Calculated properties

1. amorphous In-Ga-Zn oxide (In:Ga:Zn = 5:1:6), In atom (bonded to 6 O; 3.24 Å from the defect) at interstitial H (charge -1; as a hydroxyl; nearest metals Zn at 2.3 Å, In at 2.5 Å, Ga at 2.8 Å, In at 3.0 Å and Zn at 3.2 Å): DFT (r2SCAN) (remark: such values missed their lab check, which had only other elements; a learned potential made the glass; it may ionize in a larger cell; metals trap two of the electrons, and in HSE06 such forms are almost never as stable as charge +1; includes a lasting rearrangement of the glass; the sign means little, as η is near 1) C_Q(¹¹⁵In) -114 MHz, η (EFG) 0.93
2. adsorbate-free Cu (111) facet, surface Cu atom (bonded to H and 9 Cu; 0.1 Å above the adsorbate-free surface's top heavy atom; one of 3 alike) beside the adsorbed product of the step Et* → CH2=CH2* + H* (earlier: Et is adsorbed alone), coverage 1.14 per nm²: PBEsol ΔSCF on r2SCAN+rVV10 geometries (remark: the product may have lower forms) BE(Cu 2p3/2) relative to the Fermi edge with single-line experimental calibration 932.71 eV, Cu 2p3/2 CLS relative to the substrate component -0.10 eV
3. OH-terminated α-cristobalite SiO2(101) with 4.9 single Si-OH groups per nm², band of the Si-O stretch of OH bonded to Hf and Si (mixed with the torsion of OH bonded to Si; 2 modes per cell) at the reacting site before the step Hf-O-H* + SiH(NMe2)3 → Hf-O-SiH(NMe2)2* + HNMe2 (earlier: HfCl4 binds at O-H and loses Cl as HCl, then H2O replaces the grafted group's Cl with OH, releasing HCl (three times)), 1.6 nm² cell: r2SCAN+rVV10 (remark: not checked against measurements) per-cell infrared absorption intensity for light polarized normal to the surface 35 km/mol
4. CH3 adsorbate on Rh(211) precovered with acetylacetonate (acac) at an areal density of 1.7 nm⁻², 1.78 nm² cell, acac: acetylacetonate: rev-vdW-DF2 (remark: this method missed its lab check on clean surfaces) binding energy to the surface (negative if bound) -2.42 eV
5. calcium fluoride (No. 225), oxygen replacing fluorine (OF), net spin 1 μB at charge 0 and 0 μB at charge -1: DD-r2SCAN (remark: from an extrapolated curve; such values missed their lab check) structural relaxation energy of the q = 0 state from the atomic positions of the q = -1 state 2.01 eV, Huang-Rhys parameter for charge state 0, from the relaxed geometry of charge state -1 50
6. amorphous indium gallium oxide with an atomic In:Ga ratio of 2:1, O atom (bonded to 3 In and 1 Ga; 3.99 Å from the defect) at an O vacancy (charge 0; the missing O was bonded to 3 In; nearest metals In at 1.7 Å, In at 2.0 Å, In at 2.2 Å, In at 3.2 Å and In at 3.3 Å): DFT (r2SCAN) (remark: such values missed their lab check; a learned potential made the glass) C_Q (e²qQ/h) of ¹⁷O -2.04 MHz, η (EFG) 0.51
7. amorphous In-Ga-Zn-O (In:Ga:Zn = 3:2:1), In atom (bonded to 5 O; 3.48 Å from the defect) at an O vacancy holding one H (charge -1; as H on metal; the missing O was bonded to 2 In, 1 Ga and 1 Zn; nearest metals Ga at 2.1 Å, In at 2.1 Å, Zn at 2.5 Å, In at 2.5 Å and In at 3.6 Å): DFT (r2SCAN) (remark: such values missed their lab check, which had only other elements; a learned potential made the glass; metals trap two of the electrons, and in HSE06 such forms are almost never as stable as charge +1; includes a lasting rearrangement of the glass) C_Q(¹¹⁵In) -184 MHz, η (EFG) 0.79
8. Zn/1T-SnS2 monolayer (single adatom): DFT (PBEsol) (remark: the same calculation in r2SCAN+rVV10 missed its lab check on metal adatoms) atomic adsorption energy with respect to the isolated atom (negative means binding) -1.258 eV
9. the aqueous cleavage of the Ta-N bond of TaO(OH)2-NHTaO(OH)2 (a cluster model of the oxidised surface of a nitride of Ta) by H2O2 (keeping its O-O bond), 3 further explicit waters, etchant at 1 mol/L, a path on which the metal first binds the new group: r2SCAN-D4/SMD//B3LYP-D4 (remark: this method missed its lab check; includes the metal's uptake of water; the metal may hold too few waters; forms with a further bridge, which can be much lower, were left out) product-complex free energy at 25 °C, referenced to the free reactants -206.0 kJ/mol
10. interstitial O atom in the vicinity of the a-HfO2/a-In3GaZn2O8 interface, 1.4 Å into the amorphous HfO2 from interface 2, bonded to 2 Hf + 1 O at charge 0, bonded to 2 Hf + 1 Zn at charge -2, Fermi level at the VBM of amorphous In3GaZn2O8, against O2 molecules: DFT (r2SCAN) (remark: one site in one model; not checked against measurements) E_f (q = 0) 0.59 eV
11. antiferrodistortive strontium titanate, iridium replacing titanium (IrTi), charge +1, spin 1, about C1 symmetry: hybrid DFT (HSE06) (remark: some of the distortion may be the host's own) total spin-up minus spin-down population of the Ir atoms 1.17 electrons, total spin-up minus spin-down population of the O atoms 0.82 electrons, total spin-up minus spin-down population of the Sr atoms 0.01 electrons, total spin-up minus spin-down population of the Ti atoms 0.00 electrons
12. ZrSiO4 (I41/amd), La on Zr's site next to interstitial H, charge +1, spin 1/2, about C1 symmetry: r2SCAN on HSE06 geometries (remark: this charge is never the stable one) total spin-up minus spin-down population of the H atoms 0.00 electrons, total spin-up minus spin-down population of the La atoms 0.01 electrons, total spin-up minus spin-down population of the O atoms 1.03 electrons, total spin-up minus spin-down population of the Si atoms -0.02 electrons, total spin-up minus spin-down population of the Zr atoms -0.02 electrons
13. one O atom on free-standing graphene with a single C vacancy whose 3 rim atoms are replaced by N: transition-state theory on HSE06-D3(BJ) on r2SCAN+rVV10 geometries (remark: not checked against measurements; bonds of the sheet break open; rough, by a factor of ten or more; no tunnelling) log10 of the rate constant in s⁻¹ for crossing the barrier through the sheet from the landing site at 25 °C -29.8, log10 of the rate constant in s⁻¹ for crossing the barrier through the sheet from the landing site at 400 °C -6.2
14. TiB2 (P6/mmm), Sn migration by the interstitial mechanism: RPBE on r2SCAN geometries (remark: not checked against measurements; a lower path may be missing) migration energy in the (001) plane 3.26 eV, upper limit on the migration energy for diffusion in all three dimensions 4.46 eV, direct interstitial hopping barrier (no intermediate substitutional configuration) 4.50 eV
15. NiCl2* → NiCl* + Cl* on the Al-terminated Ni2Al3(10-11) surface: harmonic transition-state theory on r2SCAN+rVV10//rev-vdW-DF2 (remark: the same calculation in rev-vdW-DF2 missed its lab check on barriers; it probably has a faster way to split) log10(kf/s⁻¹) at 200 °C 10.4, log10(kf/s⁻¹) at 300 °C 10.8, log10(kf/s⁻¹) at 400 °C 11.0, 300 °C reverse rate constant per site at unit coverages, log10(k/s⁻¹) 9.4, log10 of the reactive uptake coefficient per gas-surface collision at T = 300 °C 0.0
16. single H_ad on clean NiSi(010) (standard Pnma setting, b shorter than a and c): r2SCAN+rVV10 (remark: probably depends on the cell's size; the thin slab distorts; the surface is metastable, as it has a lower form) d_min(adatom–Si) at the lowest-energy adsorption site 1.50 angstrom, height h at the preferred adsorption site, above the top atom of the clean surface 1.47 angstrom, Bader charge in the most favourable adsorption site -0.67 e, absolute Hirshfeld spin moment of the adatom at its most stable site 0.00 μB
17. SiH2I2 on the Si-terminated tetragonal WSi2(112) surface at an initial W coverage of 18.5 atoms/nm², 1.24 nm² cell: rev-vdW-DF2 (remark: an adsorbed state may be short-lived; it may split as it lands; the layer is metastable) minimum bond length from adsorbed-species iodine to surface tungsten 2.73 angstrom, largest I-Si bond length inside the adsorbate 2.63 angstrom, largest Si-H bond length inside the adsorbate 1.51 angstrom
18. bare (110)-oriented surface of rutile-structured TiO2, surface Ti atom (bonded to 5 O, and to O of the adsorbate; 1.0 Å below the adsorbate-free surface's top heavy atom) beside the adsorbed product of the step MeOH → OMe* + H* (MeOH dissociates at a bond to H), coverage 0.87 per nm²: r2SCAN on r2SCAN+rVV10 geometries (remark: the product may have lower forms) net Bader charge of the titanium atom in the ground state 2.31 e
19. alpha-alumina, arsenic replacing aluminum (AsAl), net spin 1 μB at charge -3 and 0 μB at charge -4, in a metastable form at charge -4: HISS (remark: one charge is never the lowest (negative U); an unsure charge correction; such barriers missed their lab check, and real ones can be far lower) classical electron trapping barrier from configuration-coordinate potential energy curves, defect charge -3 before capture 0.05 eV, Marcus electron-capture barrier, q = -3 0.04 eV
20. gas-phase protolysis MoH2(EtCp)2 + HCl → MoH(EtCp)2Cl + H2: transition-state theory with Eckart tunneling on r2SCAN-D4//ωB97X-D3(BJ) (remark: the same calculation in ωB97M-V missed its lab check on rates) log10 rate constant (cm3 molecule-1 s-1, 100 °C, high-P limit) -27.0, log10 rate constant (cm3 molecule-1 s-1, 200 °C, high-P limit) -24.1, log10 rate constant (cm3 molecule-1 s-1, 300 °C, high-P limit) -22.2, log10 rate constant (cm3 molecule-1 s-1, 400 °C, high-P limit) -20.7
21. thermal ALD of TiSi2 on Si/Ti-terminated C54-TiSi2(131) (axes a < b < c) from TiI4, then SiH2I2, doses: 10 Pa for 2 s then 100 Pa for 10 s, with 5 s purges: a mean-field microkinetic model on RPBE//rev-vdW-DF2 (worse than guessing on published processes) (remark: this model missed its lab check; some by-products' volatility is assumed; saturation is unsure, as dense layers rebuild the surface) lower bound of the atomic layer deposition temperature window, scanned over 50–400 °C 275 °C
22. Sb-for-Ta substitution in amorphous TaB2, mean over sites: DFT (r2SCAN) (remark: a learned potential made the glass) Bader effective charge of Sb, positive for electron loss 0.47 e, Bader region volume of the Sb atom 16.8 Å3, local moment on the Sb atom 0 μB, minimum interatomic distance to Sb 2.31 angstrom
23. amorphous In-Zn oxide (In:Zn = 1:5), O atom (bonded to 1 In and 3 Zn; 3.69 Å from the defect) at two interstitial H from a split H2 (charge 0; as one H on metal and a hydroxyl; the metals nearest to either H are Zn at 1.6 Å, Zn at 2.4 Å, Zn at 2.5 Å, In at 2.6 Å and In at 2.7 Å): DFT (r2SCAN) (remark: not checked against measurements; a learned potential made the glass; includes a lasting rearrangement of the glass; with the core hole its sign may differ) initial-state O 1s core-level shift (CLS) from the mean O binding energy in the defect-free film -0.11 eV, change in the atom's initial-state O 1s binding energy on introducing the defect 0.15 eV
24. regular Zn atom (as a self-trapping site) near the interface of amorphous Al2O3 on amorphous InGaZn4O7, 3.5 Å into the amorphous InGaZn4O7 from interface 2, at a site bonded to 4 O: hybrid DFT (HSE06) (remark: one site in one model; shallow levels aren't counted) stable charge state across the a-InGaZn4O7 band gap 0.00 e